Calculated properties

| Crystal | System | Theory | Remark | Result |
|---|---|---|---|---|
| an isolated pair of neutral Mo and Tl atoms | lowest electronic state found, the interaction energy over the bare nuclei's repulsion | scalar-relativistic r2SCAN | not checked against measurements | screening function (0.9 Å apart) 0.00830; screening function (1 Å apart) 0.00579 |
| Si0.5Ge0.5(100)-(2×1) with one H per dimer atom, after substituting Cl for 6.5 H per nm² | reaction H(surface) + 1/2 Cl2(g) → Cl(surface) + 1/2 H2(g), 1.23 nm² supercell | RPBE//r2SCAN+rVV10 | r2SCAN+rVV10 missed its lab check on metals; one random arrangement of the alloy | mean reaction energy (from zero up to this coverage) -1.41 eV |
| In-Ga-Zn oxide (amorphous, 4:2:3 metal atomic ratio) | O atom (bonded to 2 In and 1 Ga; 2.73 Å from the defect) at interstitial H (charge -1; as H on metal; nearest metals In at 1.8 Å, In at 2.0 Å, Ga at 2.8 Å, Zn at 3.3 Å and Zn at 3.4 Å) | LAK on r2SCAN geometries | such values missed their lab check; a learned potential made the glass; usually not the lowest form at this charge; includes a lasting rearrangement of the glass | quadrupole coupling C_Q of ¹⁷O 4.71 MHz |
| inward diffusion of H at the Pt(111) surface | 2.1 H atoms/nm², from its most stable site on the surface to that up to 2.15 Å deep, no tunneling | RPBE + harmonic transition-state theory on rescaled rev-vdW-DF2 geometries and vibrations | - | log10 of the rate constant in s⁻¹ (200 °C) 4.8; log10 of the rate constant in s⁻¹ (300 °C) 6.3; log10 of the rate constant in s⁻¹ (400 °C) 7.4 |
| gaseous CdMe | name: methylcadmium | ωB97X-D3(BJ) | - | zero-point energy 0.930 eV; lowest harmonic wavenumber 376 cm-1; highest harmonic wavenumber 3177 cm-1 |
| gaseous RuO4 | name: ruthenium tetroxide | ωB97M-V//ωB97X-D3(BJ) | - | change in the anion's energy on relaxing from the neutral's geometry -0.33 eV |
| amorphous Ta2O5 with 4.7 OH per nm² | H2 adsorbed on a full inhibitor layer of butylphosphonic acid (bound by BuPO3H2 + OH* → PC4H10O3* + H2O; 4.7 per nm²), 1.27 nm² cell, gas at 10 Pa | transition-state theory on HSE06-D3(BJ)//r2SCAN+rVV10 | r2SCAN+rVV10 missed its lab check on layers' densities and losses; one patch of a glass that a learned potential made; the reference surface relaxed to a lower form; the slab has a lower form | log10 of the equilibrium fractional coverage by the intact molecule, ignoring reactions (250 °C) -7.5 |
| hydrogen interstitial (H_i) in the vicinity of the Al2O3–4H-SiC(0001) interface | 1.2 Å into the amorphous Al2O3 from interface 1, the Si face, (0001), of 4H-SiC against Al2O3, bonded to 1 O at charge +1, bonded to 2 Al at charge -1 | TASK | one site in one model; shallow levels aren't counted; includes a wider rearrangement of the stack; its depth differs with its charge | stable charge with the Fermi level at the VBM of 4H-SiC 1 e; stable charge with the Fermi level at the CBM of 4H-SiC -1 e |
| gaseous AlH2(NHtBu) | name: (tert-butylamido)dihydridoaluminium | B2GP-PLYP-D3(BJ)//ωB97X-D3(BJ) | not checked against measurements | adiabatic ionization energy 8.35 eV |
| an isolated pair of neutral Mg and Pt atoms | lowest electronic state found, classical scattering by the repulsive part of the potential, Pt striking Mg at rest, by laboratory energy | scalar-relativistic r2SCAN | not checked against measurements | nuclear stopping cross section (at 903 eV) 677 eV Å²; nuclear stopping cross section (at 2708 eV) 1240 eV Å²; nuclear stopping cross section (at 9026 eV) 2150 eV Å²; nuclear stopping cross section (at 27079 eV) 3240 eV Å² |
| amorphous SiO2 with 4.1 OH per nm² | band of the Si-O stretch of OH bonded to Si (mixed with the motion of the slab's own bonds; the lower in wavenumber of 2 such; one mode per cell) at the reacting site before the step O-H* + SiH2I2 → O-SiH2I* + HI, 1.5 nm² cell | PBEsol | one small patch, and a learned potential made the glass | mean length of the stretching bonds 1.646 Å |
| product complex of the gas-phase protolysis IrCp(CO)2 + HCl → IrCl(CO)2 + CpH | singlet spin state | ωB97M-V//ωB97X-D3(BJ) | not checked against measurements | enthalpy at 298 K relative to the separated reactants -21.6 kJ/mol |